First-principles data

AlOBr (Pmmn) by r2SCAN+D4 -> energy of formation -2.37 eV per atom